Calculated properties

At the r2SCAN+rVV10 level, the non-polar Pbcn phase of Hf₀.₅Zr₀.₅O₂ with 6.25% of the cations replaced by Al and 6.25% by Ta (σ = 0, single SQS configuration, Hf₁₄Zr₁₄Al₂Ta₂O₆₄) (remark: not checked against measurements) shows an energy relative to the polar o-phase (Pca2_1) of 43.4 meV per formula unit.

At the HSE06 on r2SCAN+rVV10 geometries level, Hf₀.₅Zr₀.₅O₂ in the tetragonal P42/nmc structure with Y replacing 6.25% of the cations and F replacing 3.12% of the anions (σ = 0, single SQS configuration, Hf₁₅Zr₁₅Y₂O₆₂F₂) (remark: the same calculation in r2SCAN+rVV10 missed its lab check) shows an energy relative to the polar o-phase (Pca2_1) of 49.6 meV per formula unit.

At the r²SCAN level, monoclinic (P21/c) ZrO2 with Al on 12.5% of the cation sites and F on 6.25% of the anion sites (stress-free, one quasi-random Zr28Al4O60F4 cell) (remark: not checked against measurements; the polar phase is strongly distorted; a more distorted form of the stress-free polar phase is lower) shows an energy relative to the polar o-phase (Pca2_1) of -54.7 meV per formula unit.

According to r²SCAN, Ni-doped monoclinic HfO₂ (P21/c) with Ni on 6.25% of cation sites and charge-compensating vacancies on 3.12% of O sites (σ = 0, single SQS configuration, Hf₃₀Ni₂O₆₂) (remark: not checked against measurements) has an energy relative to the polar o-phase (Pca2_1) of -62.7 meV per formula unit.

At the LDA level, antipolar Pbca HfO₂ co-doped with 12.5% Gd and 6.25% Ti on the cation sublattice and charge-compensated by 3.12% vacancies on the O sublattice (σ = 0, single SQS configuration, Hf₂₆Gd₄Ti₂O₆₂) (remark: not checked against measurements; the polar phase is strongly distorted) shows an energy relative to the polar o-phase (Pca2_1) of -9.5 meV per formula unit.

At the HSE06 on r2SCAN+rVV10 geometries level, antipolar orthorhombic (Pbca) HfO2 with Sc on 12.5% of the cation sites and compensating vacancies on 3.12% of the O sites (stress-free, one quasi-random Hf28Sc4O62 cell) (remark: not checked against measurements) shows an energy relative to the polar o-phase (Pca2_1) of -5.3 meV per formula unit.

At the GGA-PBEsol level, monoclinic (P21/c) HfO2 with Lu on 6.25% of the cation sites and Nb on 6.25% of the cation sites (stress-free, one quasi-random Hf28Lu2Nb2O64 cell) (remark: not checked against measurements) shows an energy relative to the polar o-phase (Pca2_1) of -56.0 meV per formula unit.

At the LDA level, indium and tantalum co-doped HfO₂, antipolar orthorhombic phase (Pbca), at 3.12% and 3.12% of cation sites, respectively (σ = 0, single SQS configuration, Hf₃₀InTaO₆₄) (remark: not checked against measurements) shows an energy relative to the polar o-phase (Pca2_1) of -19.0 meV per formula unit.

At the HSE06 on r2SCAN+rVV10 geometries level, m-ZrO₂ (space group P21/c) with substitutional Al at 12.5% and Ti at 6.25% of cation sites plus charge-compensating vacancies at 3.12% of O sites (σ = 0, single SQS configuration, Zr₂₆Al₄Ti₂O₆₂) (remark: not checked against measurements) shows an energy relative to the polar o-phase (Pca2_1) of -68.5 meV per formula unit.

At the r2SCAN+rVV10 level, HfO₂ in the monoclinic P21/c structure, Sn content 6.25% of cation sites, uncompensated oxygen-vacancy content 1.56% of oxygen sites (σ = 0, single SQS configuration, Hf₃₀Sn₂O₆₃) (remark: not checked against measurements) shows an energy relative to the polar o-phase (Pca2_1) of -32.2 meV per formula unit.

According to r2SCAN+rVV10, antipolar orthorhombic (Pbca) HfO2 with Sn on 18.8% of the cation sites (stress-free, one quasi-random Hf26Sn6O64 cell) (remark: not checked against measurements) has an energy relative to the polar o-phase (Pca2_1) of -14.8 meV per formula unit.

According to GGA-PBEsol, tetragonal (P42/nmc) ZrO2 with Y on 6.25% of the cation sites, Si on 3.12% of the cation sites and compensating vacancies on 1.56% of the O sites (stress-free, one quasi-random Zr29Y2SiO63 cell) (remark: the same calculation in r2SCAN+rVV10 missed its lab check) has an energy relative to the polar o-phase (Pca2_1) of -28.3 meV per formula unit.